Simulation summary

Calculations on tetragonal WGeSi(110) surface in No. 107 (11.5 Å film) with vdW-DF (remark: doubtful: it includes the strain energy of another functional's geometry) yield a surface energy of 1.75 J m⁻².
Calculations on tetragonal ScAg2(001) surface in No. 139 (13.5 Å film) with LDA (remark: doubtful: it includes the strain energy of another functional's geometry) yield a surface energy of 1.82 J m⁻².
Calculations on orthorhombic PdSeS(010) surface in No. 19 (8.6 Å film) with PBE (remark: doubtful: it includes the strain energy of another functional's geometry) yield a surface energy of 0.49 J m⁻².
Calculations on D022-TiGa3(100) surface in No. 139 (3.8 Å film) with SevenNet-l3i5 (machine-learned potential) yield a surface energy of 1.20 J m⁻².
Calculations on the (11-20) surface of GeSi5C2 in R3m (6.5 Å film) with PET-OMat-S (machine-learned potential) yield a surface energy of 0.81 J m⁻².
With r²SCAN, we obtain for orthorhombic Ag2PdO2(010) surface in No. 71 (4.6 Å film) a surface energy of 0.94 J m⁻².
Calculations on the (110) surface of orthorhombic tridymite (silicon dioxide) in No. 20 (4.4 Å film) with revPBE+D3(BJ) yield a surface energy of 0.87 J m⁻². As measured, SiO2 (phase not stated) has a mean surface energy of 0.287 J/m².
Calculations on the (100) surface of tetragonal Li3PS4 (lithium orthothiophosphate) in No. 121 (13.9 Å film) with PW91 (remark: doubtful: it includes the strain energy of another functional's geometry) yield a surface energy of 0.52 J m⁻².
Calculations on FeSi-type osmium monosilicide(001) surface (4.8 Å film) with LAK (remark: doubtful: it includes the strain energy of another functional's geometry) yield a surface energy of 2.44 J m⁻².
Calculations on tetragonal Al2GaAs3(100) surface in No. 119 (8.0 Å film) with PBE yield a surface energy of 0.66 J m⁻².
With r²SCAN, we obtain for orthorhombic barium dichloride(001) surface in No. 62 (18.7 Å film) (remark: doubtful: it includes the strain energy of another functional's geometry) a surface energy of 0.32 J m⁻².
With PET-MAD-S 1.6 (machine-learned potential), we obtain for trigonal Ga2NAs(11-20) surface in No. 156 (3.6 Å film) a surface energy of 0.11 J m⁻².
Calculations on monoclinic Sc5InN6(100) surface in No. 12 (4.8 Å film) with PET-OMat-S (machine-learned potential) yield a surface energy of 2.85 J m⁻².
With MACE-MPA-0 (machine-learned potential), we obtain for rhombohedral HfNbC2(11-20) surface in No. 166 (8.0 Å film) a surface energy of 2.87 J m⁻².
With PBE+D3, we obtain for the (111) surface of cubic Cu2O (dicopper oxide) in No. 224 (7.3 Å film) (remark: doubtful: it includes the strain energy of another functional's geometry) a surface energy of 1.07 J m⁻².
With r²SCAN, we obtain for trigonal AlBN2(11-20) surface in No. 156 (7.1 Å film) a surface energy of 1.20 J m⁻².
With PBEsol, we obtain for the (001) surface of orthorhombic PdSi (palladium monosilicide) in No. 59 (10.0 Å film) a surface energy of 1.23 J m⁻².
Calculations on tetragonal PdAuCu2Sn2(100) surface in No. 107 (6.0 Å film) with PBE yield a surface energy of 0.82 J m⁻².
Calculations on monoclinic NiCu(110) surface in No. 12 (9.6 Å film) with PET-OMat-S (machine-learned potential) yield a surface energy of 2.21 J m⁻².
With PBE, we obtain for tetragonal KFe2As2(101) surface in No. 139 (7.2 Å film) a surface energy of 0.82 J m⁻².
Calculations on hexagonal AlV(11-20) surface in No. 187 (5.5 Å film) with PET-OMAD-S (machine-learned potential) yield a surface energy of 2.00 J m⁻².
With PBEsol, we obtain for rock-salt titanium monocarbide(001) surface (10.7 Å film) a surface energy of 1.89 J m⁻². In experiments on TiC (Fm-3m), the mean surface energy is 1.19 J/m² (polycrystal).
Calculations on PdCoO2 delafossite(11-20) surface (4.3 Å film) with PBE yield a surface energy of 1.44 J m⁻².
Calculations on orthorhombic strontium difluoride(001) surface (3.7 Å film) with PET-MAD-S 1.6 (machine-learned potential) yield a surface energy of 0.51 J m⁻². Experiment gives SrF2 (fluorite, Fm-3m) a surface energy of 0.356 J/m² (controlled cleavage).
With PW91, we obtain for the (110) surface of tetrataenite (FeNi) (7.0 Å film) (remark: doubtful: it includes the strain energy of another functional's geometry) a surface energy of 2.36 J m⁻².
Calculations on rock-salt lead(II) telluride(110) surface in No. 225 (13.7 Å film) with PBE (remark: doubtful: it includes the strain energy of another functional's geometry) yield a surface energy of 0.30 J m⁻².
With r²SCAN, we obtain for trigonal CdMgTe2(11-20) surface in No. 156 (6.9 Å film) a surface energy of 0.32 J m⁻².
Calculations on orthorhombic InGa2PAs2(100) surface in No. 44 (6.1 Å film) with PBEsol yield a surface energy of 0.71 J m⁻².
With SevenNet-l3i5 (machine-learned potential), we obtain for fcc cobalt metal(110) surface (3.7 Å film) a surface energy of 2.36 J m⁻². In the lab, Co (Fm-3m) shows a mean surface energy of 2.282 J/m² (high temperature, near melting point).
Calculations on tetragonal Ti2PtZn(110) surface in No. 99 (6.8 Å film) with PBE yield a surface energy of 1.58 J m⁻².
Calculations on chalcopyrite copper indium disulfide(110) surface (9.9 Å film) with r²SCAN (remark: doubtful: it includes the strain energy of another functional's geometry) yield a surface energy of 0.51 J m⁻².
With RPBE, we obtain for tetragonal InGa2As3(100) surface in No. 119 (10.4 Å film) (remark: doubtful: it includes the strain energy of another functional's geometry) a surface energy of 0.44 J m⁻².